r²SCAN run on low-density amorphous structure of InGaZnO4 at 5.24 grams per cubic centimetre, Ga atom (bonded to 4 O; 3.69 Å from the defect) at interstitial H (charge -1; as H on metal; nearest metals Ga at 1.6 Å, Zn at 1.7 Å, In at 3.3 Å, Ga at 3.4 Å and In at 3.4 Å) (remark: not checked against measurements; a learned potential made the glass; usually not the lowest form at this charge; without the cell's charged background, about 0.2 eV higher per unit of positive charge; with the core hole its sign may differ) finished: initial-state Ga 1s binding energy relative to the average for gallium in the defect-free film = 0.07 eV, ΔE_B(Ga 1s, initial state) with respect to the same site in the defect-free cell = -0.04 eV